First-principles data

Formula, System, Method, Remark, Tungsten 4f7/2 core-electron binding energy shift (ΔCEBE) from W bonded to 6 F in gaseous WF6 [eV], "W 4f7/2 BE shift due to final-state effects, referenced to W with 6 bonded F neighbors in WF6 vapor [eV]"
"ZnO(10-10) (wurtzite, clean surface)", "W atom (in F5W; bonded to 5 F, and to O of the surface) of the adsorbed product of the step WF6 → WF5* + F*, coverage 0.75 per nm²", r2SCAN ΔSCF on r2SCAN+rVV10 geometries, "not checked against measurements; the product may have lower forms; less sure, as electrons probably drifted into a level that the hole pulls down; less sure for a transition metal in a compound", -4.05, -2.82